According to rev-vdW-DF2, TiMnTe₄ (space group C2/m, no. 12) (at 2 GPa) has a net spin moment of 0.43 μB/atom.